DFT results

free-standing (110) film of 11 cation layers cut from zinc blende (F-43m) ZnO, indexed on a 4.5 × 4.5 × 4.5 Å cell, bare / r²SCAN+rVV10 (remark: not checked against measurements) / surface stress along the cell's 3.21 Å edge (positive if tensile) -1.56 N/m / surface stress perpendicular to the cell's 3.21 Å edge (positive if tensile) -0.19 N/m / magnitude of the shear surface stress along the cell's 3.21 Å edge 0.00 N/m